Within DFT-r2SCAN, Gd–Sc co-doped polar o-phase Hf0.5Zr0.5O2 (Pca2_1) with Gd on 3.12% and Sc on 3.12% of cation sites, compensated by vacancies on 1.56% of O sites (unstressed, one Hf15Zr15GdScO63 special quasi-random structure, single-domain, long axis labelled 1, positive 3 along the polarization relative to the fluorite parent phase) (remark: not checked against measurements) is found to have a piezo coefficient d33 of -1.7 pm/V, a piezo coefficient d31 of -2.7 pm/V, a piezo coefficient d32 of -2.7 pm/V, a piezo coefficient d15 of -2.7 pm/V, a piezo coefficient d24 of 7.4 pm/V and a thin-film piezoelectric coefficient d33,f along c, substrate-clamped of -3.32 pm/V.
the rutile SnO2 (331)[1-10] symmetric tilt grain boundary was studied in DFT-PBEsol (remark: not checked against measurements; a lower structure may exist), where its σ_GB (grain boundary energy) equals 1.672 J/m².
Within harmonic transition-state theory on r²SCAN+rVV10//rev-vdW-DF2, the surface reaction MoOI_ads → MoI_ads + O_ads on single-crystal Mo(110) (remark: the same calculation in rev-vdW-DF2 missed its lab check on barriers) is found to have a log₁₀ of the forward rate constant k_f (s⁻¹) at 200 °C of 8.3, a log₁₀ of the forward rate constant k_f (s⁻¹) at 300 °C of 9.0, a log₁₀ of the forward rate constant k_f (s⁻¹) at 400 °C of 9.6 and a log10(k_rev/s⁻¹) at 300 °C, per site at unit coverages of 8.0.
Within HSE06 (relaxed in HSE06), F_O in amorphous In-Ga-Zn-O (In:Ga:Zn = 1:3:2) (site: O, original coordination: 3 Ga (1.85, 1.87, 1.89 Å), Fermi level: CBM, reference states: ½F2 and ½O2) (remark: a learned potential made the glass; not checked against measurements; one site in one model) is found to have a charged-state formation energy (q = +1) of 1.16 eV.
The reaction MoF6 → MoF5* + F* at a full inhibitor layer of butylphosphonic acid (bound by BuPO3H2 + OH* → PC4H10O3* + H2O; 5.4 per nm²) on a-Al2O3 (7.2 OH/nm²) (slab cell with a surface area of 1.11 nm²) was studied in optB88-vdW//r²SCAN+rVV10 (remark: not checked against measurements; from a constrained structure, not a true saddle; one patch of a glass that a learned potential made; the reference layer relaxed to a lower form; the slab has a lower form), where its saddle-point energy relative to the isolated reactants equals 5.50 eV, its activation barrier relative to the adsorbed state equals 5.99 eV and its transition-state energy difference between the inhibited and uninhibited surfaces (inhibited − uninhibited, each at its best site) equals 7.13 eV.
Within LAK ΔSCF on r²SCAN geometries, a Zn atom (with a share of the trapped electrons; neighbours O at 1.92, 1.96 and 2.01 Å; nearest metal In at 2.63 Å; 2.15 Å from the defect) at an O vacancy holding one H (charge -1; as H on metal; the missing O was bonded to 2 In and 1 Zn; nearest metals In at 1.9 Å, Zn at 2.2 Å, In at 2.2 Å, Ga at 3.3 Å and Ga at 3.6 Å) in amorphous form of InGaZnO4 (remark: not checked against measurements; a learned potential made the glass; it may ionize in a larger cell; metals trap two of the electrons, and in HSE06 such forms are almost never as stable as charge +1; includes a lasting rearrangement of the glass; without the cell's charged background, about 0.2 eV higher per unit of positive charge) is found to have a Zn 2p binding energy relative to the average for zinc in the defect-free film of -0.58 eV.
Within transition-state theory on rev-vdW-DF2//r²SCAN+rVV10, the reaction HfCl4 → HfCl3* + Cl* at a full inhibitor layer of butyl(dimethylamino)dimethylsilane (bound by SiMe2(nBu)(NMe2) → SiC8H20N* + ½ H2; 1.3 per nm²) on bare Cu(111) (1.48 nm² cell, gas at 10 Pa) (remark: not checked against measurements; from a constrained structure, not a true saddle; the top may be a constrained point on the way into the layer; with estimated vibrations) is found to have an Arrhenius activation energy for reaction from the adsorbed state (250 °C) of 0.13 eV, a log10 of the rate constant from the adsorbed state in s⁻¹ at 250 °C of 10.8, a log10 k_r (reverse reaction, k_r in s⁻¹) at 250 °C of 10.4 and a log₁₀ of the forward reaction rate per surface site (s⁻¹) at 250 °C, back reaction ignored of 2.2.
The point defect Si(i) in 4H-SiC (4H polytype, charge 0, Cs symmetry, local vibrational mode: the highest of 4 found about its light atoms, mainly a stretch of C-Si) was studied in DFT-r2SCAN (remark: further local modes may be missing), where its change in harmonic wavenumber when the defect's silicon-28 atom is replaced by silicon-30 equals -4.5 cm⁻¹.
Within transition-state theory on ωB97M-V//r²SCAN+rVV10, the reaction O-H* + Ru(tmm)(CO)3 → O-Ru(CO)3(tmm·H)* (Ru(tmm)(CO)3 = tricarbonyl(trimethylenemethane)ruthenium) at a full inhibitor layer of acetic acid (bound by AcOH + OH* → C2H3O2* + H2O; 3.4 per nm²) on amorphous SiO2 with 4.1 OH per nm² (1.45 nm² cell, gas at 10 Pa) (remark: not checked against measurements; an unconfirmed saddle; one patch of a glass that a learned potential made; the product can fall back, so it assumes a further step that takes 1 s; the slab has a lower form; with estimated vibrations) is found to have a lg(r_net / s⁻¹) per site, competing pathways excluded, T = 150 °C of -22.5, a lg(r_net / s⁻¹) per site, competing pathways excluded, T = 250 °C of -20.9 and a lg(r_net / s⁻¹) per site, competing pathways excluded, T = 350 °C of -19.9.
Within PBE0-D3(BJ)//ωB97X-D3(BJ), the formation of the NBr⁺/O⁻ ion pair in electron collisions with free BrNO molecules (remark: not checked against measurements) is found to have a reaction threshold energy from thermochemistry at 0 K of 14.63 eV.
An In atom (neighbours O at 2.03, 2.05, 2.05 and 2.09 Å; nearest metal In at 3.27 Å; 2.46 Å from the defect) at an O vacancy (charge +2; the missing O was bonded to 2 In and 1 Ga; nearest metals In at 2.2 Å, Ga at 2.5 Å, In at 2.5 Å, Zn at 3.4 Å and In at 3.9 Å) in amorphous In-Ga-Zn oxide (In:Ga:Zn = 1:1:2) was studied in LAK ΔSCF on r²SCAN geometries (remark: not checked against measurements; a learned potential made the glass; includes a lasting rearrangement of the glass; without the cell's charged background, about 0.2 eV higher per unit of positive charge), where its In 3d binding energy relative to the average for indium in the defect-free film equals -0.28 eV.
atomic H on the Si-terminated tetragonal MoSi2(112) surface (H at 1.2 at./nm², strongest binding site) was studied in rev-vdW-DF2, where its maximum atomic displacement d_max in the host equals 0.15 angstrom and its host deformation energy equals 0.07 eV.
Within DD-PBE0 on HSE06 geometries, the point defect Ca(In) in bixbyite In2O3 (charge 0, spin 1/2, on the In site with 6 O at a mean 2.18 Å, about C1 symmetry, nucleus: In with 6 O at 2.12 to 2.24 Å, 2.23 Å from the atom with the most spin) (remark: a lower, rearranged state exists) is found to have a ¹¹⁵In nuclear quadrupole coupling constant of 183 MHz and a net spin within the atom's Voronoi cell of -0.007 electrons.
the attack of HF2⁻ on Si(OH)3-C(SiH3)3 (a cluster representing SiC or SiCO) with Si–C cleavage in water (3 added explicit waters, c(etchant) = 1 mol/L, along the associative path) was studied in LC-ωPBE-D3(BJ)/SMD//B3LYP-D4 (remark: this method missed its lab check; in ωB97M-V/SMD it lies below a neighboring minimum, so is no barrier from that side), where its TS3 Gibbs energy vs. free reactants (3 H transfers, 25 °C) equals 67.9 kJ/mol.
Within LAK on r²SCAN geometries, an O atom (bonded to 3 Ga at 1.85 to 1.90 Å) (the lower in coupling of 2 such) in amorphous In-Ga-Zn oxide (In:Ga:Zn = 1:2:1) (defect-free, quenched sample 4) (remark: such values missed their lab check; a learned potential made the glass) is found to have an electric quadrupole coupling constant C_Q of the O-17 nucleus of 4.79 MHz.
Within DFT-r2SCAN, a Zn atom (bonded to 4 O; 2.75 Å from the defect) at interstitial H (charge +1; as a hydroxyl; nearest metals Ga at 2.4 Å, Ga at 2.5 Å, Ga at 2.5 Å, Zn at 2.6 Å and Zn at 2.7 Å) in amorphous ternary oxide containing gallium and zinc in a mole ratio of 1 to 1 (remark: not checked against measurements; a learned potential made the glass; without the cell's charged background, about 0.2 eV higher per unit of positive charge; with the core hole its sign may differ) is found to have an initial-state Zn 1s core-level shift (CLS) from the mean Zn binding energy in the defect-free film of -0.07 eV and a Zn 1s binding energy shift without final-state effects, relative to the same atom in the absence of the defect of 0.28 eV.
Within LAK, CuAuSn intermetallic (I4/mmm, #139) (remark: not checked against measurements) is found to have an a-axis ρ₀λ figure of merit in the constant-mean-free-path approximation of 9.46 ×10⁻¹⁶ Ω m², a ρ₀λ product along c (constant mean free path approximation) of 16.7 ×10⁻¹⁶ Ω m² and a direction-averaged ρ₀λ product (constant mean free path approximation) of 11.1 ×10⁻¹⁶ Ω m².
a free-standing HfO2 slab (parent phase: polar orthorhombic Pca21, orientation: (001), cation layers: 8) (polar axis c, each side gains 2 H2O for every 26 Å² cell, face names follow the film's polarization when cut) was studied in r²SCAN+rVV10 (remark: not checked against measurements; the lowest empty level may be a vacuum state; the film left that phase as it relaxed, and what it became depends on the search; sensitive to the arrangement of H; the k-mesh can miss a band edge), where its EA (positive polar face) equals 0.60 eV, its electron affinity of the negative polar surface equals 1.05 eV and its calculated band gap (counting any surface states) equals 4.3 eV.
Within r²SCAN+rVV10, the reaction [C5H14NSi]* + HfCl4 → Cl* + [C5H14NSi]HfCl3* at a full inhibitor layer of (dimethylamino)trimethylsilane (bound by SiMe3(NMe2) → SiC5H14N* + ½ H2; 2.0 per nm²) on bare W(110) (1.48 nm² cell) is found to have a Bader charge of the reacting W atom at the transition state of 0.11 e, a Bader charge of the reacting N atom at the transition state of -1.54 e, a Bader charge of the reacting Hf atom at the transition state of 1.93 e and a Bader charge of the reacting Cl atom at the transition state of -0.64 e.
An O atom (bonded to 1 H at 0.97 Å and 2 Al at 1.76 to 1.96 Å; 2.1 Å into the amorphous Al2O3 from the interface) in a stack of amorphous Al2O3/monolayer MoS2 stack was studied in HSE06 on HSE06+D3(BJ) geometries (remark: one small model of the interface), where its ground-state O partial charge from intrinsic atomic orbitals equals -0.81 e.
The point defect H(i) in RuTi intermetallic (Pm-3m, #221) (H at its preferred site, with 2 Ru and 2 Ti in its coordination shell) was studied in DFT-r2SCAN, where its lowest of the three local vibrational mode energies of H (host atoms fixed) equals 95 meV, its second-lowest of the three local vibrational mode energies of H (host atoms fixed) equals 104 meV and its ħω_max of the three H modes (fixed host) equals 259 meV.
Within LAK on r²SCAN geometries, a Ga atom (neighbours O at 1.84, 1.85, 1.88 and 1.88 Å; nearest metal Ga at 2.97 Å; 4.73 Å from the defect) at an O vacancy (charge +1; the missing O was bonded to 2 Ga and 1 Zn; nearest metals Ga at 1.9 Å, Ga at 2.0 Å, Zn at 2.5 Å, Ga at 3.0 Å and Ga at 3.2 Å) in amorphous ternary oxide containing gallium and zinc in a mole ratio of 5 to 1 (remark: not checked against measurements; a learned potential made the glass; the isotropic part lacks core polarization; this form is never the stable one in HSE06) is found to have a ⁶⁹Ga isotropic hyperfine coupling constant of 64.3 MHz, a smallest-magnitude ⁶⁹Ga A-tensor principal value of 60.9 MHz, a ⁶⁹Ga hyperfine principal value (intermediate in magnitude) of 61.6 MHz and a largest-magnitude principal value of the ⁶⁹Ga hyperfine tensor of 70.3 MHz.
Within PBEsol on HSE06 geometries, the point defect Fe(Si) in beta-Si3N4 (charge 0, spin 2, about Cs symmetry, nucleus: Si with 4 N at 1.73 to 1.74 Å, 3.02 Å from the atom with the most spin) (remark: the ground state is unsure; the isotropic part lacks core polarization) is found to have an isotropic ²⁹Si hyperfine parameter A_iso of -3.11 MHz and an A_dip(²⁹Si) (A∥ = A_iso + 2A_dip) of -0.69 MHz.
Within r²SCAN+rVV10//rev-vdW-DF2, a N(CH3)2 overlayer on the Si-terminated (011) face of PtSi (b < a < c axis setting) (lateral cell area: 1.58 nm²) (remark: not checked against measurements; the surface itself rearranges; a forced packing, past saturation) is found to have an average formation energy ΔE_form per adsorbed species at 6.3 adsorbates/nm², with gaseous CH4, NH3 and H2 as references of 1.35 eV and an average formation energy ΔE_form per adsorbed species at 7.6 adsorbates/nm², with gaseous CH4, NH3 and H2 as references of 2.19 eV.